We ran Tersoff (force field) on GeSi3 (R3m) (+2.4% uniaxial deformation along [0001], cell otherwise fixed) and found that its strain energy Es is 6.634 meV/atom and its σ (uniaxial, tension positive) is 4.213 GPa.